Calculated properties

## In₃Ga₂PSb₄ (112̄0) (R3m), 4.4 Å film
HSEsol results
calculated E_gap: 1.75 eV

## Mn2Ge (P-62m), (10-10) surface, 5.6 Å film
PBEsol results
calculated E_gap: 0.00 eV

## Co2Ni2GeSi3 (Fmm2)
HSE06 results
calculated E_gap: 0.00 eV

## Ta2Ti3C5 (Immm), (001) surface, 7.7 Å film
HSE06 results
calculated E_gap: 0.00 eV